crystal	system	theory	remark	⁶⁷Zn NQCC (C_Q) [MHz]
amorphous InGaZnO₄ quenched at 270 K/ps	Zn atom (bonded to 4 O at 1.93 to 2.07 Å), defect-free, melt-quenched sample 1	LAK on r2SCAN geometries	such values missed their lab check; a learned potential made the glass	21.4